Simulation summary

optB88-vdW//rev-vdW-DF2 run on reaction 1/2 [RhCl(CO)2]2(g) + 4/3 SiH3CH3(g) → RhSi(s) + 1/3 SiHCl3(g) + 2 CO(g) + 11/6 H2(g) + 4/3 CH3(g) (remark: this method missed its lab check, putting depositions too far uphill) finished: Δ_rG at 200 °C, p_i = 1 bar for every gas = -0.45 eV
r²SCAN+rVV10//rev-vdW-DF2 run on net reaction Mo(C6H6)2(gas) + 3 (CH3)3CNH2(gas) → Mo(solid) + 3 CH3CN(gas) + 9 C2H4(gas) (remark: this method missed its lab check, putting depositions too far uphill) finished: Δ_rG at 400 °C, p_i = 1 bar for every gas = -0.03 eV
RPBE//rev-vdW-DF2 run on reaction 3 NiSi(s) + Ni(PF3)4(g) → 2/3 Ni5P4(s) + 2/3 NiP2(s) + 3 SiF4(g) (remark: this method missed its lab check, putting depositions too far uphill) finished: Δ_rG at 200 °C, p_i = 1 bar for every gas = -9.62 eV, Δ_rG at 300 °C, p_i = 1 bar for every gas = -9.87 eV, Δ_rG at 400 °C, p_i = 1 bar for every gas = -10.10 eV